- InGa3P4 (P3m1): r2SCAN meta-GGA energy of formation -0.45 eV/atom
- SnCa₂O₄ (Pbam): HSE06 hybrid DFT energy of formation -2.53 eV/atom
- Mg₂GeSn (I4/mmm): r2SCAN meta-GGA energy of formation -0.04 eV/atom
- Ag₂LaSrGe₂ (P-3m1): HSE06 hybrid DFT energy of formation -0.58 eV/atom
- Sn4GeSi3 (R3m): GGA-PBEsol energy of formation 0.18 eV/atom
- GaHf₃ (Pm-3n): GGA-PBEsol energy of formation -0.23 eV/atom
- PbAlP (P3m1): SCAN+rVV10 energy of formation -0.26 eV/atom
- Ti₄HfSc (P-6): AM05 (remark: doubtful: it includes the strain energy of another functional's geometry) energy of formation 0.05 eV/atom
- Pb₃Sn₂SeTe₄ (R3m): optB86b-vdW (remark: doubtful: it includes the strain energy of another functional's geometry) energy of formation -0.39 eV/atom
- Zn₂BeO₃ (Imm2): GGA-PBEsol energy of formation -1.86 eV/atom
- MoHf₃C₂Si₂ (P3m1): r2SCAN meta-GGA energy of formation -0.71 eV/atom
- AlLaSe₂ (P2₁/m): DFT-LDA (remark: doubtful: it includes the strain energy of another functional's geometry) energy of formation -1.35 eV/atom